Simulation summary

Formula  System  Theory  Remark  Interlayer distance between facing atomic planes [angstrom]  ΔV (top vacuum − bottom vacuum) [mV]  Rigid-layer shear mode frequency [1/cm]  ω_LBM (rigid layers) [1/cm]  Site-averaged interlayer electrostatic potential difference φ_upper − φ_lower [mV]
bilayer of MoSiGeN4 (N-Si-N-Mo-N-Ge-N from the bottom) on MoSiGeN4 (N-Ge-N-Mo-N-Si-N from the bottom) in AbBcBbA BcCaCcB stacking  stacking sequence read from the bottom up, capital letters denote anions  LDA  not checked against measurements  2.977  170.2  16.4  26.2  166.1